Compound & Case & Method & Remark & Change in adsorption energy from the clean surface (positive if weaker) [eV] \\
\hline
Mo(N(CH3)2)4 adsorbed on Si-terminated tetragonal MoSi2(112) precovered with 3.6 N(CH3)2 per nm² & in-plane cell area 1.65 nm² & RPBE//rev-vdW-DF2 & the same calculation in rev-vdW-DF2 missed its lab check on clean surfaces; an adsorbed state may be short-lived; it binds differently on the clean surface & 0.07 \\
CH3OH adsorbed on Ru(0001) precovered with 1.3 (EtCp) per nm² & 1.59 nm² cell & RPBE//rev-vdW-DF2 & the same calculation in rev-vdW-DF2 missed its lab check on clean surfaces; the clean surface's cell may differ in width & 0.10 \\
MoCl5 on Mo(110) with 14.3 preadsorbed Zn atoms per nm² & in-plane cell area 1.12 nm² & RPBE//rev-vdW-DF2 & the same calculation in rev-vdW-DF2 missed its lab check on clean surfaces; an adsorbed state may be short-lived; it may split as it lands & 2.82 \\
SiH2I2 on the Ni/Si-terminated NiSi(111) surface at an initial Si adatom coverage of 2.6 nm⁻² & in-plane cell area 1.16 nm² & RPBE//rev-vdW-DF2 & the same calculation in rev-vdW-DF2 missed its lab check on clean surfaces; an adsorbed state may be short-lived; it binds differently on the clean surface & 0.06 \\
HCO on Rh(111) with 4.0 preadsorbed C atoms per nm² & in-plane cell area 1.01 nm² & RPBE//rev-vdW-DF2 & the same calculation in rev-vdW-DF2 missed its lab check on clean surfaces; an adsorbed state may be short-lived & 0.23 \\
Al(CH3)3 on Al/Ni-terminated NiAl(110) with preadsorbed acac (1.2 nm⁻²) & 1.64 nm² cell, acac: acetylacetonate & optB88-vdW//rev-vdW-DF2 & the same calculation in rev-vdW-DF2 missed its lab check on clean surfaces; the clean surface's cell may differ in width & -0.16 \\